Simulation summary

hydroxylated monoclinic HfO2(-111), with 2.3 terminal OH and 2.3 bridging OH per nm², band of the Hf-O stretch of O bonded to three Hf and Si (one mode per cell) at the reacting site after the step O-H* + Si(nPr)Cl3 → O-Si(nPr)Cl2* + HCl, 1.3 nm² cell; r²SCAN+rVV10 (remark: the product may have lower forms; less sure, as it couples to atoms that were held); contribution of the assigned motion to the band 51 %
SiO2(101) (α-cristobalite, 4.9 single silanols/nm²), band of the bend of CH bonded to two C and Ir (the highest in wavenumber of 5 such; 3 modes per cell) at the reacting site after the step O-H* + Ir(MeCp)(chd) → O-Ir(chd)* + MeCpH (chd = 1,3-cyclohexadiene), 1.6 nm² cell; r²SCAN+rVV10 (remark: the product may have lower forms); contribution of the assigned motion to the band 60 %
clean Si(001)-(2×1) surface, band of the rock of GeH2 bonded to Ge (mixed with the rock of GeH2 bonded to two Ge; one mode per cell) at the reacting site after the step Ge2H6(g) → Ge2H5* + H* (at neighbouring atoms of two dimers in one row (bare Si and bare Ge)), 2.4 nm² cell; r²SCAN+rVV10 (remark: the product may have lower forms); contribution of the assigned motion to the band 50 %
uncovered (0001) face of ruthenium, band of the skeletal bend at C bonded to O, two Ru and W (mixed with the skeletal bend at Ru bonded to C, O and 9 Ru; the 3rd highest in wavenumber of 3 such; one mode per cell) at the reacting site before the step W(CO)5* → W(CO)4* + CO* (earlier: W(CO)6 dissociates at its bond to CO), 1.0 nm² cell; r²SCAN+rVV10; contribution of the assigned motion to the band 22 %
Ir(111) covered by a quarter monolayer of fcc-hollow O in a (2×2) structure, band of the skeletal bend at C bonded to three C and Ru (mixed with the skeletal bend at CH bonded to two C and Ru; the 3rd highest in wavenumber of 4 such; 2 modes per cell) at the reacting site after the step Ru(EtCp)2 → C14H17Ru* + H* (Ru(EtCp)2 dissociates at a C-H bond of an ethyl's CH3), 1.0 nm² cell; r²SCAN+rVV10 (remark: the product may have lower forms); contribution of the assigned motion to the band 27 %
NH2/NH-terminated β-Si3N4(0001) (6.0 NH2 nm⁻², 6.0 NH nm⁻²), band of the rock of NH2 bonded to Si (mixed with the motion of the slab's own bonds; Si-N stretch of NH2 bonded to Si; the higher in wavenumber of 2 such; 5 modes per cell) at the reacting site before the step N-MoF5* + N2H4 → N-MoF4(NHNH2)* + HF (earlier: MoF6 binds at N-H and loses F as HF; one surface proton had also moved), 1.5 nm² cell; r²SCAN+rVV10; contribution of the assigned motion to the band 68 %